MgSc2Te4 (Fd-3m), interstitial H
functional: the study of a defect (r2SCAN+rVV10, against HSE06's band edges)
formation energy of H_i⁺ at the VBM: 1.13 eV
defect formation energy E_f (E_F at midgap, most favorable chemical potentials): 1.70 eV

OsS₂ (Pnnm, orthorhombic), hydrogen interstitial defect
functional: r2SCAN, against HSE06's band edges
formation energy of H_i⁺ at the VBM: 1.05 eV

2H-InAs, hydrogen interstitial defect
functional: r2SCAN+rVV10, against HSE06's band edges
formation energy of H_i⁺ at the VBM: 1.28 eV

LaNb₇O₁₂ (P2₁/c, monoclinic), hydrogen interstitial defect
functional: r2SCAN, against HSE06's band edges
formation energy of H_i⁺ at the VBM: -0.51 eV

ordered Cd₀.₅Zn₀.₅SnSb₂ (I4̄, tetragonal), hydrogen interstitial defect
functional: r2SCAN+rVV10, against HSE06's band edges
formation energy of H_i⁺ at the VBM: 1.44 eV

ordered Hg₀.₄Cd₀.₄Zn₀.₂Se (I4̄m2, tetragonal), hydrogen interstitial defect
functional: r2SCAN+rVV10, against HSE06's band edges
formation energy of H_i⁺ at the VBM: 0.59 eV

InAlN2 (Pna21), interstitial H
functional: r2SCAN, against HSE06's band edges
formation energy of H_i⁺ at the VBM: -0.55 eV